V₆SnSb (space group Pm3̄); DFT (r2SCAN); states at Fermi level with spin-orbit coupling 0.87 per eV per atom
HfMn₆Sn₆ (space group P6/mmm); DFT (r2SCAN); states at Fermi level with spin-orbit coupling 0.77 per eV per atom
Ba₂Mg₅Sn₃ (space group Ibam); DFT (r2SCAN); states at Fermi level with spin-orbit coupling 0.25 per eV per atom
HfRhGa₅ (space group P4/mmm); DFT (r2SCAN); states at Fermi level with spin-orbit coupling 0.30 per eV per atom
LaScTe₂ (space group R3m); r2SCAN+rVV10; states at Fermi level with spin-orbit coupling 0.44 per eV per atom
BaPt₄Al₄ (space group I4/m); DFT (r2SCAN); states at Fermi level with spin-orbit coupling 0.32 per eV per atom
ThAm₂O₆ (space group P3̄m1); DFT (r2SCAN); states at Fermi level with spin-orbit coupling 0.68 per eV per atom
MnIr₃ (space group Pm3̄m); DFT (r2SCAN); states at Fermi level with spin-orbit coupling 0.86 per eV per atom; cohesive energy with spin-orbit coupling 5.83 eV/atom